Relaxed structures from a DFT study of P on Al's site in Al8SbAs7 (F-43m)

They can include metastable forms and reference structures, such as a clean host or a free molecule. Learned potentials proposed many of the starting structures, and made any amorphous part.

A periodic cell (Al31As28PSb4, charge +2), relaxed in r2SCAN:
64
Lattice="0 11.485 0 -11.485 0 0 0 0 11.485" pbc="T T T"
As -2.885 2.87 0.006
As -8.616 8.601 0.006
Sb -0.012 11.474 0.021
As -8.64 2.847 0.057
Al -4.313 1.43 1.433
Al -1.435 4.315 1.377
Al -10.057 7.174 1.432
Al -7.172 10.051 1.377
P -10.012 1.474 1.452
Al -4.258 7.228 1.493
Al -7.224 4.263 1.567
Al -1.524 9.962 1.573
As -8.665 0.063 2.829
As -11.423 2.821 2.828
As -2.899 0.003 2.884
As -5.708 2.88 2.877
As -2.86 5.718 2.862
As -8.607 5.779 2.876
As -5.768 8.626 2.862
As 0.001 8.587 2.883
Al -7.238 1.566 4.247
Al -9.92 4.248 4.246
Al -1.443 1.371 4.322
Al -4.298 4.321 4.321
Al -7.166 7.188 4.321
Al -1.515 7.222 4.257
Al -10.116 10.044 4.322
Al -4.263 9.971 4.257
As -2.854 2.867 5.721
Sb -0.012 5.701 5.712
As -5.736 5.75 5.74
As -8.619 8.632 5.721
Sb -5.784 11.474 5.712
As -8.604 2.882 5.776
As -2.875 8.61 5.753
As -0.007 11.48 5.764
Al -10.054 1.432 7.17
Al -4.257 1.473 7.218
Al -1.504 4.244 7.242
Al -7.159 4.326 7.181
Al -10.012 7.229 7.218
Al -4.313 7.173 7.176
Al -7.243 9.983 7.242
Al -1.443 10.042 7.184
As -8.616 0.015 8.604
As -11.471 2.87 8.604
As -5.75 2.872 8.614
As -8.614 5.736 8.614
As -2.869 5.754 8.61
As -5.733 8.617 8.61
As -0.007 8.626 8.627
As -2.861 11.479 8.627
Al -7.159 1.388 10.04
Al -1.507 1.546 9.977
Al -4.242 4.248 9.976
Al -10.098 4.327 10.04
Al -7.238 7.244 9.976
Al -1.435 7.176 10.047
Al -9.941 9.979 9.978
Al -4.311 10.05 10.048
As -5.729 0.003 11.482
Sb -5.764 5.721 11.464
As -11.483 5.757 11.481
As -2.859 8.627 11.476

A periodic cell (Al31As28PSb4), relaxed in r2SCAN:
64
Lattice="0 11.485 0 -11.485 0 0 0 0 11.485" pbc="T T T"
Sb -11.416 0.059 0.042
Sb -5.752 5.723 0.016
As -2.844 8.629 0.011
Al -4.312 1.42 1.422
Al -1.512 4.37 1.42
Al -10.054 7.16 1.422
Al -7.103 9.961 1.419
Al -7.251 4.222 1.521
Al -4.243 7.233 1.507
Al -1.463 10.01 1.528
P -9.96 1.513 1.581
As -2.873 0.01 2.875
As -5.731 2.852 2.874
As -0.145 2.996 2.86
As -8.621 5.742 2.875
As -2.898 5.762 2.894
As -11.463 8.599 2.875
As -5.712 8.577 2.895
As -8.476 11.325 2.86
Al -7.223 1.442 4.225
Al -10.031 4.251 4.227
Al -1.454 1.462 4.307
Al -4.318 4.301 4.322
Al -7.172 7.155 4.323
Al -1.49 7.237 4.256
Al -10.013 10.02 4.307
Al -4.236 9.983 4.258
As -11.468 0.006 5.698
As -8.625 2.848 5.691
As -2.893 2.864 5.766
As -5.746 5.726 5.758
Sb -0.003 5.743 5.755
As -8.609 8.581 5.765
As -2.855 8.617 5.761
Sb -5.733 11.472 5.755
Al -10.05 1.424 7.147
Al -7.196 4.278 7.155
Al -1.506 4.25 7.238
Al -4.306 7.166 7.175
Al -7.222 9.966 7.239
Al -1.404 10.07 7.164
Al -4.25 1.471 7.271
Al -10.002 7.223 7.27
As -11.475 2.866 8.594
As -5.774 2.855 8.62
As -8.619 5.7 8.621
As -2.874 5.748 8.625
As -11.478 8.647 8.638
As -5.724 8.598 8.625
As -8.608 11.482 8.593
As -2.827 11.479 8.64
Al -1.468 1.527 10.014
Al -4.274 4.244 9.981
Al -7.23 7.2 9.982
Al -9.946 10.006 10.015
Al -7.178 1.383 10.058
Al -10.09 4.296 10.059
Al -1.429 7.19 10.052
Al -4.285 10.043 10.054
As -8.634 2.839 11.472
As -2.889 2.879 11.479
As -0.02 5.747 11.478
As -8.595 8.584 11.479
As -5.727 11.455 11.479

A periodic cell (Al31As28PSb4, charge -2), relaxed in r2SCAN:
64
Lattice="0 11.485 0 -11.485 0 0 0 0 11.485" pbc="T T T"
Sb -5.762 5.724 0.032
Sb -11.262 0.226 0.171
Al -4.309 1.42 1.41
Al -1.539 4.343 1.391
Al -10.065 7.175 1.41
Al -7.142 9.946 1.388
Al -1.399 10.087 1.39
Al -4.242 7.245 1.488
Al -7.284 4.202 1.559
P -9.563 1.916 2.027
As -0.011 8.617 2.834
As -2.869 11.476 2.835
As -5.701 2.861 2.869
As -0.192 3.041 2.88
As -8.625 5.784 2.87
As -2.907 5.76 2.871
As -5.727 8.579 2.87
As -8.443 11.295 2.879
Al -7.298 1.512 4.152
Al -9.978 4.19 4.154
Al -1.48 7.225 4.232
Al -4.262 10.007 4.232
Al -1.47 1.462 4.273
Al -4.308 4.297 4.315
Al -7.19 7.177 4.314
Al -10.025 10.017 4.271
As -11.481 0.006 5.679
Sb -5.765 0.031 5.717
As -8.63 2.858 5.723
Sb -11.457 5.723 5.719
As -5.769 5.718 5.745
As -2.882 8.605 5.722
As -2.895 2.862 5.763
As -8.624 8.592 5.762
Al -1.433 10.053 7.134
Al -10.061 1.425 7.157
Al -1.492 4.249 7.222
Al -7.212 4.275 7.179
Al -4.324 7.162 7.156
Al -7.237 9.994 7.221
Al -4.27 1.467 7.258
Al -10.019 7.218 7.259
As -5.795 2.841 8.627
As -0.03 2.84 8.6
As -8.647 5.691 8.626
As -2.897 5.734 8.603
As -5.752 8.589 8.602
As -0.024 8.627 8.603
As -8.646 11.456 8.599
As -2.86 11.463 8.602
Al -1.429 1.389 10.046
Al -4.295 4.233 9.982
Al -7.253 7.19 9.981
Al -1.456 7.182 10.027
Al -4.303 10.03 10.027
Al -10.097 10.058 10.047
Al -7.23 1.37 10.065
Al -10.115 4.254 10.067
As -2.892 2.845 11.432
As -8.641 8.593 11.431
As -8.594 2.888 11.472
As -0.042 5.741 11.466
As -2.849 8.637 11.474
As -5.744 11.444 11.465

A periodic cell (Al31As28PSb4, charge -1, atomic moments summing to 0.3 μB), relaxed in r2SCAN:
64
Lattice="0 11.485 0 -11.485 0 0 0 0 11.485" pbc="T T T"
Sb -5.747 5.728 0.019
As -2.832 8.639 0.009
Sb -11.319 0.155 0.133
Al -4.312 1.415 1.423
Al -1.525 4.347 1.41
Al -10.057 7.161 1.423
Al -7.126 9.947 1.41
Al -7.264 4.209 1.515
Al -4.232 7.242 1.499
Al -1.424 10.049 1.477
P -9.763 1.71 1.788
As -5.734 2.844 2.869
As -0.183 3.001 2.878
As -8.629 5.738 2.869
As -2.902 5.755 2.883
As -11.478 8.6 2.863
As -5.718 8.571 2.884
As -8.473 11.289 2.877
As -2.873 11.479 2.863
Al -7.256 1.446 4.2
Al -10.03 4.221 4.202
Al -1.494 7.231 4.248
Al -4.245 9.982 4.25
Al -1.469 1.453 4.299
Al -4.32 4.289 4.312
Al -7.183 7.152 4.312
Al -10.02 10.005 4.299
As -11.473 0 5.698
As -8.632 2.842 5.694
Sb -11.479 5.74 5.749
Sb -5.737 11.484 5.75
As -2.896 2.86 5.764
As -5.751 5.72 5.751
As -8.613 8.576 5.763
As -2.864 8.611 5.754
Al -10.052 1.421 7.157
Al -1.505 4.243 7.236
Al -7.203 4.271 7.157
Al -4.31 7.163 7.174
Al -7.23 9.968 7.236
Al -1.413 10.06 7.166
Al -4.244 1.469 7.272
Al -10.004 7.229 7.272
As -5.773 2.85 8.613
As -0.006 2.853 8.597
As -8.623 5.7 8.614
As -2.877 5.744 8.62
As -11.481 8.643 8.639
As -5.728 8.596 8.62
As -8.62 11.466 8.597
As -2.83 11.476 8.639
Al -7.192 1.384 10.043
Al -1.438 1.472 10.043
Al -4.274 4.235 9.979
Al -10.088 4.28 10.044
Al -7.239 7.2 9.978
Al -1.433 7.186 10.05
Al -10.002 10.036 10.043
Al -4.286 10.04 10.051
As -8.604 2.868 11.436
As -2.893 2.859 11.463
As -0.021 5.735 11.476
As -8.615 8.581 11.462
As -5.739 11.451 11.476

A periodic cell (Al31As28PSb4, charge +2), relaxed in r2SCAN:
64
Lattice="0 11.485 0 -11.485 0 0 0 0 11.485" pbc="T T T"
Sb -5.746 5.736 0.03
As -2.866 8.619 0.004
Al -4.318 1.439 1.424
Al -1.423 4.306 1.418
Al -10.047 7.165 1.425
Al -7.179 10.061 1.419
Al -9.987 1.499 1.496
Al -7.251 4.233 1.505
Al -4.243 7.242 1.488
Al -1.484 9.999 1.488
As -2.87 5.734 2.844
As -5.748 8.617 2.845
As -2.86 0 2.87
As -5.733 2.891 2.888
As -0.001 2.878 2.862
As -8.593 5.752 2.888
As 0 8.623 2.871
As -8.609 11.483 2.862
Al -7.24 1.5 4.237
Al -9.983 4.245 4.237
Al -1.483 7.182 4.224
Al -4.298 10.001 4.225
Al -1.419 1.431 4.295
Al -4.252 4.309 4.302
Al -7.175 7.233 4.301
Al -10.053 10.064 4.296
Sb -5.731 0.025 5.738
As -8.594 2.891 5.742
As -2.867 2.854 5.723
Sb -11.457 5.752 5.738
As -8.629 8.617 5.724
As -0.005 11.48 5.733
As -5.696 5.789 5.796
As -2.9 8.581 5.775
Al -10.049 1.435 7.182
Al -4.239 1.503 7.238
Al -1.492 4.247 7.173
Al -7.186 4.298 7.238
Al -9.981 7.244 7.238
P -4.296 7.186 7.165
Al -7.235 9.99 7.175
Al -1.412 10.07 7.226
As -2.865 0.011 8.609
As -5.758 2.843 8.615
As -0.017 2.89 8.607
As -8.642 5.724 8.615
As -2.92 5.791 8.57
As -11.47 8.621 8.609
As -5.696 8.562 8.571
As -8.593 11.468 8.607
Al -1.488 1.501 9.991
Al -4.316 4.239 9.992
Al -7.247 7.165 9.993
Al -9.982 9.998 9.991
Al -7.188 1.416 10.063
Al -10.069 4.296 10.062
Al -1.421 7.239 10.054
Al -4.249 10.062 10.056
Sb -11.474 0.01 11.481
As -8.617 2.868 11.477
As -2.867 2.893 11.463
As -0.018 5.747 11.462
As -8.592 8.616 11.464
As -5.738 11.466 11.464

A periodic cell (Al31As28PSb4), relaxed in r2SCAN:
64
Lattice="0 11.485 0 -11.485 0 0 0 0 11.485" pbc="T T T"
As -2.875 2.852 0.009
As -8.631 8.609 0.008
Sb -0.004 11.481 0.004
Al -4.326 1.409 1.44
Al -1.426 4.295 1.415
Al -10.075 7.158 1.44
Al -7.189 10.057 1.415
Al -9.989 1.494 1.478
Al -7.226 4.258 1.456
Al -4.246 7.238 1.464
Al -1.501 9.982 1.491
As -5.75 2.865 2.843
As -8.619 5.733 2.842
As -2.876 5.726 2.837
As -5.758 8.607 2.837
As -0.012 2.853 2.863
As -0.031 8.597 2.886
As -8.63 11.472 2.863
As -2.886 11.453 2.886
Al -7.248 1.493 4.226
Al -9.991 4.236 4.226
Al -1.442 1.409 4.303
Al -4.309 4.289 4.261
Al -7.195 7.174 4.261
Al -1.522 7.184 4.259
Al -10.075 10.042 4.303
Al -4.299 9.961 4.258
As -5.776 5.708 5.615
Sb -5.751 0.016 5.73
As -8.628 2.857 5.734
As -2.863 2.878 5.715
Sb -11.466 5.733 5.731
As -8.606 8.621 5.715
As -0.032 11.452 5.743
As -2.926 8.558 5.787
Al -7.173 4.311 7.14
Al -10.073 1.411 7.171
Al -4.242 1.504 7.215
Al -1.45 4.218 7.217
P -4.36 7.123 7.212
Al -9.98 7.241 7.215
Al -7.266 10.034 7.217
Al -1.455 10.029 7.213
As -8.626 0.022 8.613
As -2.874 0.014 8.611
As -11.462 2.858 8.613
As -5.733 2.887 8.589
As -2.749 5.705 8.631
As -8.596 5.751 8.589
As -11.47 8.61 8.611
As -5.779 8.735 8.63
Al -7.165 1.445 10.033
Al -1.485 1.496 9.993
Al -4.221 4.248 9.976
Al -10.039 4.319 10.033
Al -7.235 7.262 9.976
Al -9.989 9.999 9.993
Al -1.396 7.173 10.06
Al -4.311 10.088 10.06
Sb -5.729 5.753 11.445
As -5.754 0.011 11.481
As -8.61 2.874 11.46
As -11.474 5.73 11.481
As -2.866 8.617 11.454

A periodic cell (Al31As28PSb4, charge -2), relaxed in r2SCAN:
64
Lattice="0 11.485 0 -11.485 0 0 0 0 11.485" pbc="T T T"
As -2.881 2.853 0.032
As -8.631 8.603 0.031
Sb -0.018 11.466 -0.001
Al -4.33 1.409 1.447
Al -7.225 4.259 1.448
Al -1.433 4.317 1.419
Al -10.075 7.153 1.448
Al -7.167 10.051 1.418
Al -9.99 1.493 1.473
Al -4.248 7.236 1.481
Al -1.527 9.957 1.495
As -5.746 2.868 2.836
As -8.616 5.738 2.836
As -0.012 2.859 2.855
As -2.899 5.71 2.861
As -5.774 8.585 2.861
As -0.033 8.59 2.886
As -8.624 11.471 2.855
As -2.894 11.452 2.886
Al -7.248 1.506 4.221
Al -9.978 4.236 4.222
Al -1.445 1.404 4.296
Al -4.414 4.346 4.328
Al -7.137 7.07 4.328
Al -1.549 7.201 4.266
Al -4.284 9.937 4.264
Al -10.08 10.039 4.296
Sb -5.765 0.003 5.728
As -8.614 2.87 5.739
As -2.892 2.858 5.679
Sb -11.482 5.719 5.728
As -8.626 8.591 5.679
As -0.003 11.481 5.738
As -5.651 5.833 5.778
As -2.841 8.645 5.767
Al -7.114 4.369 7.061
Al -10.055 1.429 7.158
Al -4.249 1.504 7.219
Al -1.449 4.14 7.199
Al -9.981 7.234 7.219
Al -7.344 10.036 7.197
Al -1.439 10.045 7.192
P -3.872 7.617 7.752
As -8.652 0.041 8.608
As -2.871 0.017 8.605
As -11.442 2.832 8.608
As -5.756 2.888 8.576
As -2.669 5.577 8.644
As -8.596 5.728 8.576
As -11.467 8.612 8.605
As -5.907 8.816 8.643
Al -7.154 1.43 10.031
Al -1.504 1.506 9.988
Al -4.201 4.222 9.951
Al -10.053 4.329 10.03
Al -1.449 7.162 9.997
Al -7.262 7.282 9.95
Al -9.979 9.979 9.988
Al -4.32 10.034 9.996
As -8.611 2.872 11.449
Sb -5.726 5.758 11.414
As -2.881 8.602 11.444
As -5.725 0.003 11.478
As -11.48 5.758 11.479

A periodic cell (Al31As28PSb4, charge -1, atomic moments summing to 0.5 μB), relaxed in r2SCAN with forces of up to 0.13 eV/Å left:
64
Lattice="0 11.485 0 -11.485 0 0 0 0 11.485" pbc="T T T"
As -2.851 2.851 0.013
As -8.632 8.631 0.013
Al -4.302 1.421 1.424
Al -1.413 4.325 1.405
Al -10.062 7.18 1.424
Al -7.158 10.07 1.405
Al -9.971 1.512 1.453
Al -7.215 4.268 1.457
Al -4.234 7.248 1.467
Al -1.471 10.011 1.46
As -8.596 0.021 2.839
As -2.852 0.008 2.845
As -11.462 2.887 2.838
As -5.724 2.888 2.836
As -8.596 5.759 2.837
As -2.833 5.769 2.838
As -11.475 8.63 2.846
As -5.713 8.65 2.838
Al -7.223 1.517 4.229
Al -9.966 4.259 4.229
Al -1.408 1.435 4.269
Al -4.27 4.326 4.255
Al -7.157 7.213 4.254
Al -1.527 7.327 4.267
Al -4.155 9.956 4.267
Al -10.048 10.075 4.269
As -5.793 5.69 5.635
As -11.476 0.007 5.707
Sb -5.711 0.01 5.683
As -8.612 2.87 5.736
As -2.854 2.878 5.695
Sb -11.474 5.771 5.683
As -8.605 8.629 5.695
As -2.942 8.541 5.801
Al -10.055 1.427 7.146
Al -1.465 10.017 7.067
Al -4.24 1.496 7.202
Al -7.155 4.328 7.161
Al -1.462 4.257 7.173
Al -9.987 7.242 7.201
Al -7.225 10.021 7.173
P -4.957 6.526 7.783
As -8.597 0.016 8.578
As -2.842 0.01 8.565
As -11.466 2.885 8.579
As -5.724 2.872 8.587
As -2.804 5.676 8.649
As -8.611 5.758 8.587
As -11.472 8.64 8.566
As -5.806 8.679 8.649
Al -7.154 1.436 10.016
Al -1.482 1.507 9.959
Al -4.226 4.225 9.998
Al -10.046 4.328 10.016
Al -1.404 7.204 10.014
Al -7.258 7.257 9.998
Al -9.976 10.001 9.959
Al -4.28 10.079 10.014
Sb -11.463 0.019 11.447
As -8.592 2.89 11.437
As -2.853 8.631 11.443
As -5.725 0.011 11.451
As -11.472 5.757 11.451
Sb -5.723 5.76 11.456

A periodic cell (Al31As28PSb4, charge +1, atomic moments summing to 0.5 μB), relaxed in r2SCAN with forces of up to 0.13 eV/Å left:
64
Lattice="0 11.485 0 -11.485 0 0 0 0 11.485" pbc="T T T"
Al -4.319 1.422 1.431
Al -1.423 4.301 1.412
Al -10.059 7.163 1.432
Al -7.182 10.058 1.412
Al -9.984 1.498 1.48
Al -7.236 4.247 1.473
Al -4.24 7.241 1.474
Al -1.492 9.992 1.487
As -2.869 5.731 2.838
As -5.751 8.612 2.837
As -5.74 2.88 2.859
As -0.004 2.865 2.857
As -8.601 5.743 2.86
As -0.014 8.611 2.876
As -8.618 11.477 2.857
As -2.871 11.468 2.878
Al -7.246 1.502 4.223
Al -9.981 4.237 4.224
Al -1.501 7.188 4.239
Al -4.296 9.981 4.239
Al -1.427 1.42 4.295
Al -4.28 4.3 4.277
Al -7.182 7.204 4.278
Al -10.064 10.054 4.295
Sb -5.741 0.028 5.726
As -8.607 2.876 5.737
As -2.863 2.867 5.713
Sb -11.456 5.743 5.727
As -5.725 5.756 5.702
As -8.616 8.619 5.713
As -0.015 11.468 5.736
As -2.908 8.574 5.777
Al -10.059 1.426 7.174
Al -4.238 1.506 7.222
Al -1.472 4.235 7.189
Al -7.172 4.31 7.18
Al -9.976 7.244 7.223
P -4.321 7.161 7.18
Al -7.251 10.014 7.189
Al -1.43 10.052 7.216
As -8.606 0.004 8.606
As -2.868 0.013 8.606
As -11.481 2.879 8.605
As -5.744 2.869 8.597
As -8.613 5.739 8.597
As -2.831 5.754 8.59
As -11.47 8.614 8.606
As -5.731 8.654 8.59
Al -7.171 1.431 10.041
Al -1.487 1.504 9.986
Al -4.261 4.245 9.974
Al -10.051 4.311 10.041
Al -7.237 7.222 9.974
Al -9.98 9.995 9.986
Al -1.407 7.205 10.055
Al -4.279 10.076 10.055
Sb -11.481 0.001 11.476
As -8.61 2.872 11.461
As -2.873 2.873 11.476
Sb -5.735 5.747 11.47
As 0.001 5.739 11.468
As -8.61 8.61 11.476
As -2.864 8.619 11.466
As -5.745 11.482 11.469

A periodic cell (Al31As28PSb4), relaxed in r2SCAN:
64
Lattice="0 11.485 0 -11.485 0 0 0 0 11.485" pbc="T T T"
Sb -11.452 0.033 0.002
As -2.885 2.89 0
Sb -5.75 5.736 0.005
As -8.595 8.601 0
As -8.756 2.729 0.054
Al -4.328 1.433 1.429
Al -7.319 4.167 1.363
Al -1.415 4.324 1.368
Al -10.052 7.157 1.429
Al -7.161 10.07 1.368
Al -4.257 7.228 1.489
Al -1.507 9.978 1.463
P -10.802 0.683 2.341
As -2.872 0.012 2.849
As -5.753 2.909 2.82
As -8.577 5.732 2.821
As -11.474 8.614 2.849
As -0.022 2.861 2.919
As -2.85 5.727 2.858
As -5.758 8.636 2.858
As -8.623 11.463 2.919
Al -7.227 1.568 4.239
Al -9.918 4.258 4.239
Al -1.487 7.243 4.232
Al -4.243 9.999 4.232
Al -4.317 4.31 4.29
Al -7.176 7.168 4.29
Al -1.454 1.402 4.351
Al -10.084 10.032 4.35
Sb -5.751 0.009 5.716
As -2.891 2.872 5.735
Sb -11.477 5.734 5.716
As -5.73 5.756 5.723
As -8.614 8.594 5.735
As -2.855 8.631 5.74
As -11.483 0.002 5.79
As -8.6 2.886 5.771
Al -10.05 1.435 7.198
Al -4.248 1.496 7.243
Al -1.496 4.248 7.218
Al -7.149 4.336 7.181
Al -9.989 7.237 7.243
Al -4.3 7.186 7.159
Al -7.238 9.989 7.218
Al -1.426 10.06 7.203
As -8.565 0.036 8.604
As -2.841 0.015 8.648
As -11.449 2.92 8.604
As -5.731 2.88 8.602
As -8.605 5.755 8.602
As -2.854 5.764 8.595
As -11.471 8.645 8.648
As -5.722 8.632 8.595
Al -1.471 1.585 9.987
Al -4.25 4.277 9.969
Al -7.209 7.236 9.969
Al -9.901 10.014 9.986
Al -7.219 1.542 10.085
Al -9.944 4.267 10.085
Al -1.419 7.172 10.055
Al -4.314 10.066 10.055
As -5.751 0.041 11.448
As -11.444 5.735 11.448
As -2.885 8.6 11.464

A periodic cell (Al31As28PSb4, charge -1, atomic moments summing to 0.5 μB), relaxed in r2SCAN with forces of up to 0.10 eV/Å left:
64
Lattice="0 11.485 0 -11.485 0 0 0 0 11.485" pbc="T T T"
Sb -5.745 5.74 0.004
Sb -11.286 0.201 0.156
Al -4.315 1.411 1.42
Al -1.508 4.312 1.376
Al -10.075 7.171 1.419
Al -7.174 9.978 1.378
Al -1.414 10.072 1.379
Al -7.251 4.237 1.525
Al -4.24 7.246 1.481
P -9.452 2.038 2.074
As -0.027 8.614 2.833
As -2.871 11.459 2.833
As -5.715 2.864 2.861
As -0.107 2.968 2.878
As -2.889 5.735 2.861
As -8.622 5.773 2.863
As -5.751 8.596 2.86
As -8.519 11.377 2.878
Al -7.261 1.514 4.205
Al -9.97 4.225 4.206
Al -1.491 7.223 4.234
Al -4.265 9.996 4.233
Al -1.462 1.409 4.28
Al -4.311 4.295 4.309
Al -7.19 7.176 4.31
Al -10.077 10.023 4.281
Sb -5.75 0.014 5.736
As -8.626 2.859 5.743
As -2.877 2.855 5.737
Sb -11.471 5.736 5.734
As -5.768 5.717 5.734
As -8.631 8.608 5.737
As -2.891 8.596 5.721
As -0.015 11.471 5.712
Al -10.069 1.417 7.159
Al -1.493 4.239 7.218
Al -7.201 4.285 7.178
Al -4.33 7.156 7.154
Al -7.247 9.992 7.218
Al -1.452 10.033 7.153
Al -4.252 1.474 7.253
Al -10.013 7.234 7.252
As -5.786 2.842 8.625
As -0.031 2.832 8.598
As -8.645 5.7 8.625
As -2.895 5.726 8.592
As -5.759 8.591 8.593
As -0.027 8.621 8.613
As -8.654 11.455 8.598
As -2.865 11.458 8.613
Al -7.213 1.357 10.047
Al -1.442 1.396 10.049
Al -4.279 4.231 9.979
Al -10.129 4.274 10.046
Al -7.255 7.206 9.98
Al -1.463 7.171 10.026
Al -10.09 10.044 10.049
Al -4.315 10.023 10.026
As -2.901 2.835 11.445
As -8.651 8.586 11.445
As -8.595 2.892 11.459
As -0.037 5.742 11.467
As -2.857 8.629 11.465
As -5.745 11.449 11.468

A periodic cell (Al63As56PSb8, charge +2), relaxed in r2SCAN:
128
Lattice="-11.485 0 11.485 0 11.485 11.485 -11.485 11.485 0" pbc="T T T"
Sb -5.746 5.742 0.005
As -8.612 8.6 0.01
As -5.742 2.871 2.871
As -8.613 5.744 2.872
As -2.862 5.727 2.877
As -11.477 8.6 2.876
As -5.755 8.622 2.88
Al -4.316 4.305 4.306
Al -7.178 7.167 4.308
Al -10.108 10.042 4.333
Al -12.927 12.86 4.332
Sb -5.747 0.007 5.742
As -8.614 2.872 5.743
As -2.859 2.874 5.726
Sb -11.479 5.742 5.741
As -5.741 5.741 5.743
Sb -0.014 5.724 5.727
As -8.608 8.626 5.726
As -2.87 8.612 5.748
Sb -5.763 11.47 5.722
As -14.355 8.617 5.753
As -11.483 11.486 5.769
As -8.602 14.366 5.78
Al -7.178 4.306 7.167
Al -9.999 7.239 7.238
Al -4.311 7.173 7.173
Al -12.925 10.045 7.19
Al -7.244 9.993 7.248
Al -10.049 12.92 7.199
Al -15.731 12.969 7.237
Al -12.976 15.724 7.247
As -8.611 0.01 8.602
As -11.477 2.875 8.601
As -5.756 2.876 8.623
As -8.609 5.727 8.623
As -2.87 5.749 8.613
As -14.355 5.755 8.615
As -17.218 8.617 8.616
As -11.487 8.616 8.618
As -5.736 8.613 8.615
As -0.014 8.621 8.621
As -14.354 11.482 8.618
As -8.611 11.492 8.623
As -2.861 11.473 8.623
As -11.477 14.358 8.622
As -5.742 14.354 8.616
As -8.616 17.227 8.618
Al -10.106 4.332 10.04
Al -12.924 7.188 10.047
Al -7.245 7.247 9.994
Al -15.783 10.046 10.047
Al -9.993 9.996 9.995
Al -18.636 12.864 10.04
Al -12.974 12.977 9.995
Al -15.721 15.725 9.993
Al -4.321 10.06 10.06
Al -7.175 12.923 10.058
Al -10.047 15.795 10.058
Al -12.91 18.648 10.061
Sb -5.759 5.724 11.471
As -11.481 5.766 11.487
As -14.353 8.617 11.483
As -8.612 8.623 11.492
As -2.861 8.624 11.474
Sb -22.965 11.484 11.484
As -17.204 11.489 11.488
Sb -11.481 11.49 11.488
As -5.749 11.487 11.488
As -20.136 14.318 11.548
As -14.347 14.358 11.493
As -8.614 14.355 11.482
As -2.887 14.36 11.492
As -11.482 17.221 11.489
Al -12.931 4.334 12.861
Al -10.049 7.2 12.919
Al -18.633 10.037 12.863
Al -7.175 10.058 12.924
Al -15.771 12.921 12.921
Al -4.33 12.917 12.918
Al -12.912 15.795 12.925
Al -10.052 18.64 12.919
Al -15.732 7.238 12.969
Al -12.975 9.996 12.976
P -21.504 12.955 12.961
Al -9.989 12.981 12.981
Al -18.707 15.747 13.048
Al -7.241 15.729 12.978
Al -15.74 18.715 12.983
Al -12.999 21.456 13.038
As -20.13 11.542 14.319
As -22.911 14.328 14.324
As -8.604 5.778 14.364
As -11.477 8.623 14.357
As -5.743 8.616 14.355
As -14.347 11.493 14.358
As -8.615 11.482 14.356
As -2.886 11.493 14.36
As -17.192 14.366 14.367
As -11.489 14.355 14.356
As -14.355 17.228 14.355
Al -12.974 7.246 15.725
Al -15.721 9.994 15.726
Al -18.707 13.049 15.749
Al -7.241 12.978 15.729
Al -9.992 15.729 15.729
Al -12.988 18.716 15.747
Al -15.741 21.467 15.747
Al -10.046 10.058 15.795
Al -12.913 12.924 15.796
Al -21.403 15.749 15.75
Al -15.776 15.814 15.815
Al -18.643 18.679 15.814
As -8.616 8.617 17.228
As -11.482 11.488 17.221
As -14.355 14.354 17.229
As -17.222 17.235 17.234
Al -12.911 10.06 18.647
Al -10.052 12.919 18.64
Al -15.742 12.981 18.714
Al -12.989 15.747 18.716
Al -18.641 15.815 18.68
Al -21.471 18.714 18.715
Al -15.793 18.664 18.663
Al -18.711 21.468 18.717
Al -13 13.037 21.455
Al -15.741 15.748 21.467
Al -18.71 18.718 21.468
Al -21.418 21.452 21.452
